Computed values

## amorphous SiO2 with 4.1 OH per 100 Å² of surface, reaction GeH4 → GeH3* + H* (with the H going to the surface's O, opening one of the surface's Si-O bonds), supercell area 1.45 nm², p_gas = 10 Pa
transition-state theory on rev-vdW-DF2//r2SCAN+rVV10 results
remark: this method missed its lab check on sticking probabilities; one patch of a glass that a learned potential made; the product can fall back, so it assumes a further step that takes 1 s; the reference surface relaxed to a lower form; the slab has a lower form; with estimated vibrations
log10 of the site-normalised net rate (s⁻¹) at 150 °C, parallel reactions not considered: -23.3
log10 of the site-normalised net rate (s⁻¹) at 250 °C, parallel reactions not considered: -18.8
log10 of the site-normalised net rate (s⁻¹) at 350 °C, parallel reactions not considered: -17.3
log10 of the site-normalised net rate (s⁻¹) at 450 °C, parallel reactions not considered: -16.7